{"compound": "MoPd7Rh", "space_group": "No. 42", "method": "HSE06", "calculated band gap [eV]": 0.00}
{"compound": "Cs2NaScH6", "space_group": "No. 225", "method": "WC", "energy of formation [eV per atom]": -0.44}
{"compound": "Ti2NbZn", "space_group": "No. 139", "system": "neutral Ti-on-Zn antisite defect, 36-atom supercell", "method": "PBEsol", "density of states within about 0.4 eV of the Fermi level [states/eV per atom]": 1.087}
{"compound": "ordered Hf0.75Zr0.25Si2", "space_group": "No. 8", "method": "PBEsol", "bulk modulus [GPa]": 138}